Calculated properties

* N diffusion along the coincidence interface of Ir(111) with N-terminated WC-type TaN(0001), 16:13 lattice match, 13.9° rotation, strains of 2.7% and 2.7% in TaN: RPBE (remark: the same calculation in r2SCAN missed its lab check; an idealized interface; some host atoms leave their sites in the lowest form) energy of the interstitial N above the most stable state of N there 0.00 eV